First-principles data

crystal	space group	case	functional	formation energy [eV per atom]	expt.
Bi₃GaSe₆ (bismuth gallium selenide)	P2₁/m	-	r²SCAN+rVV10	-0.48	-
BaLa3As3S	Cmcm	-	r2SCAN	-1.93	-
NbO(AsO₄)	P4/n	-	HSE06	-2.00	-
Sn₆Ge (tin germanide)	P-1	-	r2SCAN	0.02	-
Ti₃NbP₅ (titanium niobium phosphide)	R3m	-	r²SCAN+rVV10	-0.99	-
Mn₉Rh₉C₂ (manganese rhodium carbide)	P4₂/m	-	r2SCAN	-0.29	-
Li2Cu5AsCl	P4/nmm	-	r2SCAN	-0.57	-
Be₄N₂Se	Fd-3m	-	r2SCAN	-1.00	-
Lu2O3	Ia-3	no spin	r2SCAN	-3.86	Lu2O3 (Ia-3): formation enthalpy -1878.2 kJ/mol (298.15 K)
RbSc(CO₃)₂	C2/c	-	r2SCAN	-2.25	-
Heusler Ni₂ZrGa	-	-	r2SCAN	-0.54	-
GdIrO₃ (gadolinium iridium oxide)	Imm2	-	r2SCAN	-2.15	-
Li₂BaGa₂Ge₂ (lithium barium gallium germanide)	R-3m	-	r2SCAN	-0.52	-
lambda-manganese(IV) oxide	-	-	r²SCAN+U	-1.77	MnO2 (phase not stated): formation enthalpy -519.7 kJ/mol (298 K)
YMnO₂(BO₃)	Pnna	-	r²SCAN+U	-2.81	-
P₈Se₃S₁₇	C2	-	r2SCAN	-0.15	-